PET-MAD-S 1.6 (machine-learned potential) gives Ta$_2$NbN$_3$ in #190 a C44 of 181.0 GPa, a Poisson's ratio (Hill) of 0.241, a longitudinal sound speed in the polycrystalline material of 6.442 km/s, a v$_t$ (polycrystal) of 3.762 km/s and an elastic-constant Debye temperature T$_D$ of 550.5 K. DFT-PBEsol predicts that ordered Hg$_{0.5}$Zn$_{0.5}$Se$_{0.5}$Te$_{0.5}$ in #160 (remark: doubtful) has a C44 of 16.36 GPa, a Poisson's ratio (Hill) of 0.338, a longitudinal sound speed in the polycrystalline material of 3.298 km/s, a v$_t$ (polycrystal) of 1.630 km/s and an elastic-constant Debye temperature T$_D$ of 178.9 K. PET-OMat-S (machine-learned potential) gives MnFe$_2$Ni in #123 a C44 of 135.6 GPa, a Poisson's ratio (Hill) of 0.245, a longitudinal sound speed in the polycrystalline material of 5.472 km/s, a v$_t$ (polycrystal) of 3.179 km/s and an elastic-constant Debye temperature T$_D$ of 471.2 K. MACE-MPA-0 (machine-learned potential) predicts that Sc2GaAlN4 in P4/mmm has a C44 of 136.9 GPa, a Poisson's ratio (Hill) of 0.242, a longitudinal sound speed in the polycrystalline material of 8.714 km/s, a v$_t$ (polycrystal) of 5.086 km/s and an elastic-constant Debye temperature T$_D$ of 765.9 K. SevenNet-l3i5 (machine-learned potential) predicts that MnFeNi in #156 has a C44 of 111.8 GPa, a Poisson's ratio (Hill) of 0.270, a longitudinal sound speed in the polycrystalline material of 6.330 km/s, a v$_t$ (polycrystal) of 3.552 km/s and an elastic-constant Debye temperature T$_D$ of 538.0 K. DFT-PBEsol gives ordered Si$_{0.5}$Sn$_{0.25}$Ge$_{0.25}$ in #157 a C44 of 34.97 GPa, a Poisson's ratio (Hill) of 0.236, an empirical-model Hv of 6.814 GPa, a longitudinal sound speed in the polycrystalline material of 5.514 km/s, a v$_t$ (polycrystal) of 3.239 km/s and an elastic-constant Debye temperature T$_D$ of 371.2 K. PBE+D3(BJ) predicts that Ba2HfZrO6 in P4/mmm has a C44 of 88.10 GPa. PET-OMAD-S (machine-learned potential) gives TaSiC$_2$ in #156 a C44 of 49.17 GPa, a Poisson's ratio (Hill) of 0.325, a longitudinal sound speed in the polycrystalline material of 6.333 km/s, a v$_t$ (polycrystal) of 3.225 km/s and an elastic-constant Debye temperature T$_D$ of 467.2 K. PET-OMat-S (machine-learned potential) predicts that ordered Hf$_{0.25}$Zr$_{0.75}$AlN$_2$ in #164 has a C44 of 112.6 GPa, a largest normal-mode wavenumber at the simulation cell's Brillouin-zone center of 675.0 cm^-1, an E$_{mix}$ (ref. ZrAlN$_2$ and HfAlN$_2$, both P$\bar{3}$m1) of -1.417 meV per atom, a Poisson's ratio (Hill) of 0.230, a longitudinal sound speed in the polycrystalline material of 8.053 km/s and a v$_t$ (polycrystal) of 4.771 km/s. MACE-MPA-0 (machine-learned potential) predicts that Zn$_6$S$_2$SeTe$_3$ in #156 has a C44 of 15.62 GPa and a Poisson's ratio (Hill) of 0.325. PET-OMat-S (machine-learned potential) predicts that CoSnO3 in R3c (remark: not the ground state) has a C44 of 74.42 GPa, a largest normal-mode wavenumber at the simulation cell's Brillouin-zone center of 629.5 cm^-1, a Poisson's ratio (Hill) of 0.309, a longitudinal sound speed in the polycrystalline material of 6.389 km/s, a v$_t$ (polycrystal) of 3.359 km/s and an elastic-constant Debye temperature T$_D$ of 493.3 K. SevenNet-0 (machine-learned potential) gives ordered Na$_{0.5}$Li$_{0.5}$Ta$_{0.5}$Nb$_{0.5}$O$_3$ in #146 a C44 of 41.11 GPa, a largest normal-mode wavenumber at the simulation cell's Brillouin-zone center of 888.5 cm^-1, an E$_{mix}$ (ref. Li$_2$TaNbO$_6$ and Na$_2$TaNbO$_6$, both R3) of 14.17 meV per atom, a Poisson's ratio (Hill) of 0.272, a longitudinal sound speed in the polycrystalline material of 5.313 km/s and a v$_t$ (polycrystal) of 2.976 km/s.